Simulation summary

Crystal, Symmetry, Functional, Result
TaS2F, "Imma, orthorhombic", SevenNet-0 (machine-learned potential), G_H 42.12 GPa; VRH Young's modulus 108.9 GPa; ν (Hill average) 0.293; longitudinal sound velocity v_l (polycrystalline) 5.576 km/s; aggregate shear-wave velocity V_S 3.018 km/s; Debye temperature (elastic) 349.1 K
Nb4Co3Ir intermetallic, "I4/mmm, tetragonal", MACE-MPA-0 (machine-learned potential), G_H 60.98 GPa; VRH Young's modulus 166.4 GPa; highest phonon frequency at q = 0 for the cell used in the calculation 237.4 cm^-1; ΔE_mix vs. P4/mmm NbIr and P4/mmm NbCo 9.763 meV per atom; ν (Hill average) 0.365; longitudinal sound velocity v_l (polycrystalline) 5.242 km/s